Calculated properties

compound & space group & functional & result \\
\hline
Pt$_{2}$S$_{2}$SeTe & C2/m, #12 & r2SCAN+D3(BJ) & average DOS within approximately ±0.4 eV of the Fermi level 0.165 states/eV per atom \\
MnNi$_{9}$Pt$_{2}$ & P4/mmm, #123 & DFT (PBEsol) & average DOS within approximately ±0.4 eV of the Fermi level 1.381 states/eV per atom; spin polarization near the Fermi level -42.28 %; highest spin moment of any atom 3.383 Bohr magnetons \\